First-principles data

| Crystal | Symmetry | Functional | Average Bader volume of Rb [Å³] | Average Bader volume of Na [Å³] | Average Bader volume of Hf [Å³] | Average Bader volume of Te [Å³] |
|---|---|---|---|---|---|---|
| rubidium sodium hafnium telluride RbNaHfTe₃ | No. 15 | r2SCAN+rVV10 | 31.4 | 10.5 | 16.7 | 53.8 |